According to ωB97M-V//ωB97X-D3(BJ), the reactant complex of the gas-phase reaction MoH2Cp2 + SiH3OH → MoH(OSiH3)Cp2 + H2 (singlet; second reactant: a molecular model of a lone silanol, in its smallest model; surface modeled: silica) (remark: not checked against measurements) has a relative enthalpy at 298 K (vs. separated reactants) of -35.1 kJ/mol.

According to r2SCAN-D4//ωB97X-D3(BJ), the product complex of the gas-phase ligand exchange MoO2Br2 + Al(N(CH3)2)3 → MoO2(N(CH3)2)Br + Al(N(CH3)2)2Br (S = 0) (remark: not checked against measurements) has a relative enthalpy at 298 K (vs. separated reactants) of -228.1 kJ/mol.

According to r2SCAN-D4//ωB97X-D3(BJ), an intermediate of the gas-phase silylation Ir(acac)(CO)2 + SiHCl3 → Ir(SiCl3)(CO)2 + Hacac (singlet, whose only reacting bonds are the old Ir-O and the new Ir-Si; Hacac: acetylacetone (enol), acac: acetylacetonate) (remark: not checked against measurements) has a relative enthalpy at 298 K (vs. separated reactants) of -51.5 kJ/mol.

According to r2SCAN-D4//ωB97X-D3(BJ), the ZrF4···H pre-reaction complex for gas-phase abstraction leading to ZrF3 + HF (doublet spin state) (remark: not checked against measurements) has a relative enthalpy at 298 K (vs. separated reactants) of 0.7 kJ/mol.

At the r2SCAN-D4//ωB97X-D3(BJ) level, an intermediate of the gas-phase ligand exchange MoO2Br2 + BH3 → MoH(O)2Br + BH2Br (singlet, whose only reacting bonds are the old Mo-Br and the new Mo-H, off the path) (remark: not checked against measurements) shows a relative enthalpy at 298 K (vs. separated reactants) of -76.9 kJ/mol.

According to r2SCAN-D4//ωB97X-D3(BJ), the product complex of the gas-phase abstraction MoOCl3 + CH3 → MoOCl2 + CH3Cl (triplet) (remark: not checked against measurements) has a relative enthalpy at 298 K (vs. separated reactants) of -28.0 kJ/mol.

According to PBE0-D3(BJ)//ωB97X-D3(BJ), the reactant complex of the gas-phase abstraction Ru(EtCp)2 + CH3 → Ru(cyclo[C(CH2CH2)CHCHCHCH])(EtCp) + CH4 (doublet spin state) (remark: not checked against measurements) has a relative enthalpy at 298 K (vs. separated reactants) of -4.7 kJ/mol.

According to PW6B95-D3(BJ)//ωB97X-D3(BJ), the reactant complex of the gas-phase protolysis Co(acac)2 + N2H4 → Co(NH2NH)(acac) + Hacac (quartet; Hacac: acetylacetone (enol), acac: acetylacetonate) (remark: not checked against measurements) has a relative enthalpy at 298 K (vs. separated reactants) of -41.3 kJ/mol.

According to r2SCAN-D4//ωB97X-D3(BJ), the reactant complex of the gas-phase reaction Ru(C2H5)Cp(CO) + Si(OH)2(OSiH3)2 → RuH(OSi(OH)(OSiH3)2)(C2H5)Cp(CO) (singlet; second reactant: a molecular model of a geminal silanol; surface modeled: silica) (remark: not checked against measurements) has a relative enthalpy at 298 K (vs. separated reactants) of -42.2 kJ/mol.

At the PBE0-D3(BJ)//ωB97X-D3(BJ) level, the product complex of the gas-phase oxygen transfer CoCp(CO) + N2O → CoOCp(CO) + N2 (triplet spin state) (remark: not checked against measurements) shows a relative enthalpy at 298 K (vs. separated reactants) of -95.7 kJ/mol.

According to r2SCAN-D4//ωB97X-D3(BJ), the product complex of the gas-phase ligand exchange Nb((CH3)3CN)(N(CH3)2)3 + SiH2Cl2 → Nb((CH3)3CN)(N(CH3)2)2Cl + SiH2ClN(CH3)2 (singlet) (remark: not checked against measurements) has a relative enthalpy at 298 K (vs. separated reactants) of -132.6 kJ/mol.

According to r2SCAN-D4//ωB97X-D3(BJ), the pre-reactive complex for the protonolysis reaction TiI4 + N2H4 → Ti(NH2NH)I3 + HI in the gas phase (S = 0) (remark: not checked against measurements) has a relative enthalpy at 298 K (vs. separated reactants) of -74.0 kJ/mol.

According to PW6B95-D3(BJ)//ωB97X-D3(BJ), the product complex of the gas-phase ligand exchange BBr3 + AlH(CH3)2 → BHBr2 + Al(CH3)2Br (singlet) (remark: not checked against measurements) has a relative enthalpy at 298 K (vs. separated reactants) of -164.2 kJ/mol.

According to ωB97M-V//ωB97X-D3(BJ), the reactant complex of the gas-phase abstraction Ru(dmbd)(CO)3 + OH → Ru(CH3C(CH2)C(CH2)CH2)(CO)3 + H2O (doublet; dmbd: 2,3-dimethylbutadiene) (remark: not checked against measurements) has a relative enthalpy at 298 K (vs. separated reactants) of -51.5 kJ/mol.

According to PW6B95-D3(BJ)//ωB97X-D3(BJ), an oxidative-addition intermediate for IrCl(CO)2(g) + H2(g) → IrH2Cl(CO)2(g) (singlet state, after bond formation but before bond cleavage) (remark: not checked against measurements) has a relative enthalpy at 298 K (vs. separated reactants) of -36.5 kJ/mol.

According to ωB97M-V//ωB97X-D3(BJ), an oxidative-addition intermediate for RhCl(PF3)(g) + SiH2Cl2(g) → Rh(SiH2Cl)Cl2(PF3)(g) (triplet, with both the old and the new bonds, off the path) (remark: not checked against measurements) has a relative enthalpy at 298 K (vs. separated reactants) of -51.0 kJ/mol.